| Formula | System | Method | Lowest Wiberg bond order from In to the ligand's O | Highest Wiberg bond order from In to the ligand's O | In–OH2 Wiberg bond index |
|---|---|---|---|---|---|
| aqueous [In(HO2)3(H2O)3] | octahedral, singlet, ligand bound by 3 O, protonated at O ×3; ligand, in any protonation state: peroxide | ωB97M-V/SMD//B3LYP-D4 with no outer waters | 0.45 | 0.47 | 0.26 |